Within rev-vdW-DF2, the band of the O-H stretch of weakly hydrogen-bonded OH bonded to Si (one mode per cell) at the reacting site after the step O-H* + O-Si(nPr)Cl2* → (O)2Si(nPr)Cl* + HCl (earlier: Si(nPr)Cl3 binds at O-H and loses Cl as HCl) on a-SiO$_2$ terminated by OH at an areal density of 4.1 nm⁻² (1.5 nm² cell) (remark: such values missed their lab check in r2SCAN+rVV10; one small patch, and a learned potential made the glass; the product may have lower forms) is found to have a harmonic frequency of 3640 cm⁻¹.